Formula & System & Method & Remark & Quadrupole coupling C_Q of ¹⁷O [MHz] \\
\hline
non-crystalline In–Ga–Zn oxide with [In]:[Ga]:[Zn] = 1:1:2 & O atom (bonded to 2 In and 1 Ga; 3.26 Å from the defect) at an O vacancy holding two H (charge +2; as one H on metal and a hydroxyl; the missing O was bonded to 1 In, 1 Ga and 2 Zn; nearest metals In at 2.0 Å, Zn at 2.2 Å, Zn at 2.4 Å, Ga at 2.6 Å and Zn at 3.5 Å) & LAK on r2SCAN geometries & such values missed their lab check; a learned potential made the glass; includes a lasting rearrangement of the glass; the sign means little, as η is near 1 & 3.35 \\